| Compound | Case | Functional | Remark | Result |
|---|---|---|---|---|
| gaseous CoCp(CO)(OH2) | name: aqua(carbonyl)(cyclopentadienyl)cobalt | r²SCAN-D4//ωB97X-D3(BJ) | not checked against measurements | vertical detachment energy (VDE) of the anion as a loosely bound fragment complex 1.99 eV |
| gaseous Co(acac)(CO) | name: (acetylacetonato)(carbonyl)cobalt | ωB97M-V//ωB97X-D3(BJ) | not checked against measurements; spin-contaminated | vertical detachment energy of the anion 1.06 eV |
| gaseous NiMe2(cod) | name: (1,5-cyclooctadiene)dimethylnickel | B2GP-PLYP-D3(BJ)//ωB97X-D3(BJ) | not checked against measurements; spin-contaminated; an electronic state is unsure | vertical detachment energy of the anion 1.80 eV |
| gaseous CrCp(CO)2(NO) | name: dicarbonyl(cyclopentadienyl)(nitrosyl)chromium | PBE0-D3(BJ)//ωB97X-D3(BJ) | not checked against measurements | vertical detachment energy of the anion 1.64 eV |
| gaseous Fe(CO)5 | name: pentacarbonyliron | ωB97M-V//ωB97X-D3(BJ) | not checked against measurements | vertical detachment energy (VDE) of the anion as a loosely bound fragment complex 2.70 eV |